Calculated properties

HSE06 + SOC predicts that hole-type charge carriers in Ba3GeO5 (space group I4/mcm, no. 140) has a S (300 K, doping 1e+18 cm⁻³) of 728 uV/K, a S (300 K, doping 1e+19 cm⁻³) of 530 uV/K, a S (300 K, doping 1e+20 cm⁻³) of 335 uV/K and a S (300 K, doping 1e+21 cm⁻³) of 152 uV/K.
HSE06 + SOC gives conduction electrons in copper monochloride-IV a S (300 K, doping 1e+18 cm⁻³) of -338 uV/K, a S (300 K, doping 1e+19 cm⁻³) of -156 uV/K and a S (300 K, doping 1e+20 cm⁻³) of -43 uV/K.
HSE06 + SOC gives hole-type charge carriers in Li2BaMg2Si2 (space group R-3m, no. 166) a S (300 K, doping 1e+18 cm⁻³) of -36 uV/K, a S (300 K, doping 1e+19 cm⁻³) of 19 uV/K, a S (300 K, doping 1e+20 cm⁻³) of 104 uV/K and a S (300 K, doping 1e+21 cm⁻³) of 21 uV/K.
HSE06 + SOC gives conduction electrons in CdZnSi2P4 (space group I-4, no. 82) a S (300 K, doping 1e+18 cm⁻³) of -404 uV/K, a S (300 K, doping 1e+19 cm⁻³) of -219 uV/K, a S (300 K, doping 1e+20 cm⁻³) of -113 uV/K and a S (300 K, doping 1e+21 cm⁻³) of -35 uV/K.